DFT results

[r²SCAN+rVV10] atomic O adsorbed on chlorinated monoclinic HfO2(-111), with 2.3 terminal Cl and 6.9 bridging Cl per nm², coverage 0.76 per nm² (remark: a bond of the surface opens): shortest bond from adsorbate O to surface Hf = 2.01 Å